Q: What does r2SCAN+rVV10 give for a slab of AlN(0001) passivated with NH2 on ¾ of its uppermost Al atoms and NH3 on the remaining ¼, after one-for-one replacement of NH2 by Br to a coverage of 6.0 Br/nm² (cell area 1.00 nm²) (remark: a rebuilt layer, which a real surface needn't reach; the polar slab has an unscreened field)?
A: The ΔE_vac vs. the unmodified surface (referenced to the potential deep in the slab) is 1.60 eV.

Q: What does r2SCAN+rVV10 give for Ru(0001)-(2×2)-O (0.25 ML, hcp sites) after adsorption of 15.9 Cl/nm² (cell area 1.01 nm²) (remark: a rebuilt layer, which a real surface needn't reach)?
A: The Q_Bader (mean, before modification) of surface Ru that ends up bonded to 1 added Cl is 0.20 e, the mean QTAIM (Bader) atomic charge of surface Ru in the modified surface, 1 added Cl attached is 0.42 e, the average intact back-bond distance to O and Ru prior to modification, for surface Ru subsequently coordinated by 1 added Cl is 2.598 Å and the bond distance averaged over the intact back bonds from surface Ru carrying 1 added Cl to its O and Ru neighbors, after modification is 2.595 Å.

Task: estimate the ωB97X-D3(BJ) result for the gas-phase formation of Ti(SiCl3)Cl3 and HCl from TiCl4 and SiHCl3 by silylation.
Answer: activation entropy ΔS‡ at 298 K and 1 bar for the singlet pathway from isolated reactants -149.8 J/(mol K) and zero-point energy of the singlet transition state relative to the separated reactants -6.6 kJ/mol

Q: What does r2SCAN on r2SCAN+rVV10 geometries give for one H2O molecule in amorphous TiO2 (remark: not checked against measurements; a learned potential made the glass; for the intact gas, which may also react with the glass; in some cells the gas reacts beyond the saddle, or a lower path may be missing, or the gas only turns or shifts at the saddle)?
A: The median permeation activation energy EP (5 cells, maximum along the most favorable pathway through the glass, measured from the free gas) is 1.69 eV and the median diffusion barrier over 5 cells (highest point on the lowest-barrier path through the glass, relative to the lowest-energy site) is 2.13 eV.